First-principles data

Task: estimate the vdW-DF2 result for Sn₃PbGe₄Si₄ [P1, No. 1] (remark: doubtful: it includes the strain energy of another functional's geometry).
Answer: ΔEf 0.20 eV atom⁻¹

Q: What does HSE give for ordered AlP₀.₂₅As₀.₇₅ [I-42m, No. 121]?
A: The theoretical energy gap is 2.03 eV.

Q: What does GGA-PBEsol give for LiPbSeI [R3m, No. 160]?
A: The me* is 0.29 m_0.

Q: What does rVV10 give for NbBSe [R-3m] (remark: without LO-TO splitting)?
A: The highest optical phonon frequency at Γ is 624 cm⁻¹.